An O atom (bonded to 1 Ga and 2 Zn; 3.46 Å from the defect) at an O vacancy (charge +2; the missing O was bonded to 1 Ga and 2 Zn; nearest metals Zn at 2.3 Å, Zn at 3.0 Å, Ga at 3.4 Å, Zn at 3.5 Å and Ga at 3.6 Å) in amorphous InGaZnO₄ was studied in HSE06 on r2SCAN geometries (remark: such values missed their lab check; a learned potential made the glass; includes a lasting rearrangement of the glass), where its ¹⁷O quadrupolar coupling constant C_Q equals 4.54 MHz.

Within r2SCAN with semicore states, an O atom (bonded to 4 In at 2.08 to 2.33 Å) in a-In-Zn-O (cation ratio In:Zn = 1:1) (defect-free, quenched sample 4) (remark: such values missed their lab check; a learned potential made the glass) is found to have a ¹⁷O quadrupolar coupling constant C_Q of -2.25 MHz.

An O atom (bonded to 1 In and 3 Zn; 2.80 Å from the defect) at an O vacancy holding two H (charge 0; as two H on metals; the missing O was bonded to 4 Zn; nearest metals Zn at 1.9 Å, Zn at 2.0 Å, Zn at 2.1 Å, Zn at 2.1 Å and Zn at 3.7 Å) in amorphous In-Ga-Zn oxide (In:Ga:Zn = 1:1:4) was studied in r2SCAN (remark: such values missed their lab check; a learned potential made the glass; includes a lasting rearrangement of the glass), where its ¹⁷O quadrupolar coupling constant C_Q equals -1.44 MHz and its η (EFG) equals 0.77.

Within LAK on r2SCAN geometries, an O atom (bonded to 1 In, 1 Ga and 2 Zn; 3.80 Å from the defect) at an O vacancy holding one H (charge -1; as H on metal; the missing O was bonded to 1 Ga and 2 Zn; nearest metals Zn at 1.6 Å, Zn at 1.9 Å, Ga at 2.0 Å, Zn at 2.9 Å and Ga at 3.3 Å) in amorphous In-Ga-Zn-O (In:Ga:Zn = 1:1:2) (remark: such values missed their lab check; a learned potential made the glass; it may ionize in a larger cell; metals trap two of the electrons, and in HSE06 such forms are almost never as stable as charge +1) is found to have a ¹⁷O quadrupolar coupling constant C_Q of 3.56 MHz.

An O atom (bonded to 2 In and 1 Ga; 1.78 Å from the defect) at interstitial H (charge +1; as a hydroxyl; nearest metals In at 2.4 Å, In at 2.5 Å, Ga at 2.6 Å, In at 2.8 Å and In at 3.0 Å) in amorphous In-Ga-Zn oxide (In:Ga:Zn = 2:1:1) was studied in r2SCAN (remark: such values missed their lab check; a learned potential made the glass; the sign means little, as η is near 1), where its ¹⁷O quadrupolar coupling constant C_Q equals -3.45 MHz and its η (EFG) equals 0.98.

An O atom (bonded to 3 In; to 4 In without the defect; 3.39 Å from the defect) at an O vacancy holding one H (charge -1; as H on metal; the missing O was bonded to 3 In and 1 Ga; nearest metals In at 2.1 Å, Ga at 2.2 Å, In at 2.5 Å, In at 2.7 Å and In at 3.7 Å) in a-In-Ga-O (cation ratio In:Ga = 3:1) was studied in HSE06 on r2SCAN geometries (remark: such values missed their lab check; a learned potential made the glass; it may ionize in a larger cell; metals trap two of the electrons, and in HSE06 such forms are almost never as stable as charge +1), where its ¹⁷O quadrupolar coupling constant C_Q equals 4.91 MHz.

An O atom (bonded to 4 In and 1 Zn; to 3 In and 1 Zn without the defect; 3.00 Å from the defect) at interstitial H (charge -1; as H on metal; nearest metals In at 1.8 Å, Ga at 2.0 Å, Ga at 2.6 Å, Zn at 2.8 Å and In at 3.4 Å) in amorphous In-Ga-Zn-O (In:Ga:Zn = 5:1:3) was studied in LAK on r2SCAN geometries (remark: such values missed their lab check; a learned potential made the glass; usually not the lowest form at this charge), where its ¹⁷O quadrupolar coupling constant C_Q equals 3.08 MHz.

An O atom (bonded to 2 In and 2 Ga; 3.16 Å from the defect) at interstitial H (charge -1; as H on metal; nearest metals In at 1.8 Å, Ga at 2.1 Å, Ga at 3.1 Å, Ga at 3.4 Å and Ga at 3.7 Å) in a-In-Ga-O (cation ratio In:Ga = 1:2) was studied in HSE06 on r2SCAN geometries (remark: such values missed their lab check; a learned potential made the glass; usually not the lowest form at this charge), where its ¹⁷O quadrupolar coupling constant C_Q equals 2.84 MHz.